{"compound": "HfZr₂N₃", "space_group": "P2₁/m", "method": "rev-vdW-DF2", "remark": "doubtful: it includes the strain energy of another functional's geometry", "formation energy [eV atom⁻¹]": -2.0}